Calculated properties

We ran HISS on S on O's site in HfZrO4 [Pc] (on the O site with 2 Hf + 1 Zr neighbours at a mean 2.11 Å, net spin 0 μB at charge +4 and 1 μB at charge +3, in a metastable form at charge +4) (remark: it has rearranged away from the named sites; one charge is never the lowest (negative U); such values missed their lab check) and found that its vertical transition energy for radiative electron capture, initial charge state +4 is 2.09 eV and its vertical photoionization energy for electron emission from charge state +3 is 6.47 eV.

We ran HISS on the complex formed by a carbon vacancy defect and sulfur replacing carbon in 4H-silicon carbide [P63mc] (on the hexagonal site of C and the quasi-cubic site of C, net spin 1 μB at charge +3 and 0 μB at charge +2) (remark: the pair isn't bound at some charges; such values missed their lab check) and found that its vertical transition energy for radiative electron capture, initial charge state +3 is 2.14 eV, its vertical photoionization energy for electron emission from charge state +2 is 3.45 eV, its vertical transition energy for radiative hole capture, initial charge state +2 is 0.23 eV and its vertical photoionisation energy for hole release from charge state +3 is 1.54 eV.

When a vacancy of Ti in rutile TiO2 [P42/mnm] (net spin 1 μB at charge -3 and 0 μB at charge -4) is calculated with HISS (remark: one charge is never the lowest (negative U); depends on the cell's size; such values missed their lab check), the vertical transition energy for radiative electron capture, initial charge state -3 is 1.44 eV.

When silver replacing indium in bixbyite indium(III) oxide (on the In site with 6 O neighbours at a mean 2.18 Å, net spin 1 μB at charge +1 and 0 μB at charge 0, in a metastable form at charge 0) is calculated with HISS (remark: such values missed their lab check), the vertical transition energy for radiative electron capture, initial charge state +1 is 1.27 eV and the vertical photoionization energy for electron emission from charge state 0 is 3.21 eV.